Simulation summary

PBEsol on rescaled r²SCAN geometries run on gold [Fm-3m], freestanding 1.19 nm (111) film, 5 atomic layers, with 6.8 O atoms/nm² adsorbed in an ordered layer on the top face, 300 K, current along [1-21] (remark: not checked against measurements; partly reconstructed from the ideal cut) finished: ballistic conductance per unit width at E − E_F = -0.2 eV = 9.76 G₀/nm, ballistic conductance per unit width at E − E_F = -0.1 eV = 9.66 G₀/nm, ballistic conductance per unit width at E − E_F = +0.1 eV = 9.07 G₀/nm, ballistic conductance per unit width at E − E_F = +0.2 eV = 9.02 G₀/nm
PBEsol on rescaled r²SCAN geometries run on ruthenium monoaluminide [Pm-3m], freestanding 1.12 nm (111) film, 13 atomic layers, both faces Al-terminated, with 6.5 O atoms/nm² adsorbed in an ordered layer on the top face, 300 K, current along [10-1] (remark: not checked against measurements) finished: ballistic conductance per unit width at E − E_F = -0.2 eV = 12.1 G₀/nm, ballistic conductance per unit width at E − E_F = -0.1 eV = 11.5 G₀/nm, ballistic conductance per unit width at E − E_F = +0.1 eV = 10.0 G₀/nm, ballistic conductance per unit width at E − E_F = +0.2 eV = 8.82 G₀/nm
r²SCAN run on moly disilicide [I4/mmm], freestanding 2.94 nm (110) film, 13 atomic layers, with 5.6 H atoms/nm² adsorbed in an ordered layer on the top face, 300 K, current along [1-10] (remark: not checked against measurements) finished: ballistic conductance per unit width = 8.31 G₀/nm, area-normalized ballistic conductance = 0.219 ×10¹⁵ S/m², specific ballistic conductance (G/A) divided by its bulk value = 1.94, fraction of bulk conductivity at the same constant scattering time = 1.45, ballistic conductance normalised by that of the bare film for the same transport direction = 1.03
PBEsol on rescaled r²SCAN geometries run on Al3Os2 [I4/mmm], freestanding 1.32 nm (110) film, 6 atomic layers, 300 K, current along [1-10] (remark: not checked against measurements) finished: ballistic conductance per unit width at E − E_F = -0.2 eV = 11.6 G₀/nm, ballistic conductance per unit width at E − E_F = -0.1 eV = 11.2 G₀/nm, ballistic conductance per unit width at E − E_F = +0.1 eV = 7.75 G₀/nm, ballistic conductance per unit width at E − E_F = +0.2 eV = 6.61 G₀/nm
RPBE on rescaled r²SCAN geometries run on Re [P63/mmc], free-standing 1.05 nm thick (10-11) film, 10 atomic layers, both faces Re-terminated and cut 0.35 Å above the next layer, 300 K, current along [1-210] (remark: not checked against measurements) finished: ballistic conductance per unit width at E − E_F = -0.2 eV = 15.8 G₀/nm, ballistic conductance per unit width at E − E_F = -0.1 eV = 15.7 G₀/nm, ballistic conductance per unit width at E − E_F = +0.1 eV = 15.3 G₀/nm, ballistic conductance per unit width at E − E_F = +0.2 eV = 16.5 G₀/nm
PBEsol + non-self-consistent spin-orbit coupling on rescaled r²SCAN geometries run on HfAl3 [I4/mmm], freestanding 0.45 nm (101) film, D022 structure, 5 atomic layers, both faces Al-terminated and cut 0.90 Å above the next Al layer, 300 K, current along [010] (remark: not checked against measurements) finished: ballistic conductance per unit width = 4.66 G₀/nm, area-normalized ballistic conductance = 0.806 ×10¹⁵ S/m², specific ballistic conductance (G/A) divided by its bulk value = 1.57, fraction of bulk conductivity at the same constant scattering time = 1.42
RPBE on rescaled PBEsol geometries run on nickel [Fm-3m], freestanding 0.4 nm (111) film, 2 atomic layers, 300 K, current along [1-21] (remark: not checked against measurements) finished: ballistic conductance per unit width = 7.84 G₀/nm, area-normalized ballistic conductance = 1.48 ×10¹⁵ S/m², specific ballistic conductance (G/A) divided by its bulk value = 0.855, fraction of bulk conductivity at the same constant scattering time = 1.01, majority-spin ballistic conductance fraction G_maj/(G_maj + G_min) = 35 %
r²SCAN run on diplatinum silicide [I4/mmm], freestanding 0.61 nm (112) film, 3 atomic layers, 300 K, current along [11-1] (remark: not checked against measurements) finished: ballistic conductance per unit width = 5.53 G₀/nm, area-normalized ballistic conductance = 0.701 ×10¹⁵ S/m², specific ballistic conductance (G/A) divided by its bulk value = 0.871, fraction of bulk conductivity at the same constant scattering time = 0.831
r²SCAN run on Ti [P63/mmc], free-standing 2.9 nm thick (10-11) film, 26 atomic layers, both faces Ti-terminated and cut 0.37 Å above the next layer, 300 K, current along [11-2-3] (remark: not checked against measurements; magnetic here, unlike the bulk, perhaps spuriously; functionals differ widely on its moments) finished: ballistic conductance per unit width at E − E_F = -0.2 eV = 15.6 G₀/nm, ballistic conductance per unit width at E − E_F = -0.1 eV = 15.3 G₀/nm, ballistic conductance per unit width at E − E_F = +0.1 eV = 18.7 G₀/nm, ballistic conductance per unit width at E − E_F = +0.2 eV = 20.8 G₀/nm
RPBE on rescaled r²SCAN geometries run on CoSi [P213], free-standing 0.76 nm thick (111) film, 12 atomic layers, unlike faces with the top one Co-terminated and cut 0.71 Å above the next Si layer, with 3 Cl atoms/nm² adsorbed in an ordered layer on the top face, 300 K, current along [10-1] (remark: not checked against measurements; functionals differ widely on its moments) finished: ballistic conductance per unit width at E − E_F = -0.2 eV = 2.14 G₀/nm, ballistic conductance per unit width at E − E_F = -0.1 eV = 2.06 G₀/nm, ballistic conductance per unit width at E − E_F = +0.1 eV = 3.03 G₀/nm, ballistic conductance per unit width at E − E_F = +0.2 eV = 2.04 G₀/nm
r²SCAN run on AlCu3 [Pmmn], freestanding 1.26 nm (100) film, with the a axis shorter than b, 6 atomic layers, 300 K, current along [001] (remark: not checked against measurements) finished: ballistic conductance per unit width at E − E_F = -0.2 eV = 12.4 G₀/nm, ballistic conductance per unit width at E − E_F = -0.1 eV = 13.0 G₀/nm, ballistic conductance per unit width at E − E_F = +0.1 eV = 14.6 G₀/nm, ballistic conductance per unit width at E − E_F = +0.2 eV = 14.1 G₀/nm
PBEsol + non-self-consistent spin-orbit coupling on rescaled r²SCAN geometries run on niobium monoarsenide [I41md], freestanding 1.73 nm (100) film, 10 atomic layers, 300 K, current along [010] (remark: not checked against measurements; functionals differ widely on its moments; very sensitive to the Fermi level) finished: ballistic conductance per unit width at E − E_F = -0.2 eV = 7.04 G₀/nm, ballistic conductance per unit width at E − E_F = -0.1 eV = 6.00 G₀/nm, ballistic conductance per unit width at E − E_F = +0.1 eV = 4.01 G₀/nm, ballistic conductance per unit width at E − E_F = +0.2 eV = 4.07 G₀/nm
RPBE on rescaled r²SCAN geometries run on palladium monosilicide [Pnma], freestanding 0.69 nm (010) film, 4 atomic layers, 300 K, current along [100] (remark: not checked against measurements) finished: ballistic conductance per unit width = 5.04 G₀/nm, area-normalized ballistic conductance = 0.560 ×10¹⁵ S/m², specific ballistic conductance (G/A) divided by its bulk value = 0.964, fraction of bulk conductivity at the same constant scattering time = 0.705
r²SCAN run on elemental ruthenium [P63/mmc], freestanding 1.17 nm (10-10) film, 10 atomic layers, both faces Ru-terminated and cut 0.78 Å above the next layer, with 8.7 F atoms/nm² adsorbed in an ordered layer on the top face, 300 K, current along [1-210] (remark: not checked against measurements; magnetic here, unlike the bulk, perhaps spuriously; functionals differ widely on its moments) finished: ballistic conductance per unit width = 18.7 G₀/nm, area-normalized ballistic conductance = 1.24 ×10¹⁵ S/m², specific ballistic conductance (G/A) divided by its bulk value = 0.848, fraction of bulk conductivity at the same constant scattering time = 0.641, majority-spin ballistic conductance fraction G_maj/(G_maj + G_min) = 46 %, ballistic conductance normalised by that of the bare film for the same transport direction = 0.899
RPBE on rescaled r²SCAN geometries run on gold dialuminide [Fm-3m], freestanding 2.9 nm (100) film, 19 atomic layers, both faces Al-terminated, 300 K, current along [011] (remark: not checked against measurements) finished: ballistic conductance per unit width at E − E_F = -0.2 eV = 26.9 G₀/nm, ballistic conductance per unit width at E − E_F = -0.1 eV = 27.0 G₀/nm, ballistic conductance per unit width at E − E_F = +0.1 eV = 27.8 G₀/nm, ballistic conductance per unit width at E − E_F = +0.2 eV = 24.6 G₀/nm
PBEsol + non-self-consistent spin-orbit coupling on rescaled r²SCAN geometries run on AlPt [P213], freestanding 1.22 nm (100) film, 10 atomic layers, both faces Al/Pt-terminated and cut 0.92 Å above the next Al/Pt layer, with 4.2 N atoms/nm² adsorbed in an ordered layer on the top face, 300 K, current along the more conductive in-plane <100> axis (remark: not checked against measurements) finished: ballistic conductance per unit width at E − E_F = -0.2 eV = 3.75 G₀/nm, ballistic conductance per unit width at E − E_F = -0.1 eV = 3.42 G₀/nm, ballistic conductance per unit width at E − E_F = +0.1 eV = 4.07 G₀/nm, ballistic conductance per unit width at E − E_F = +0.2 eV = 4.91 G₀/nm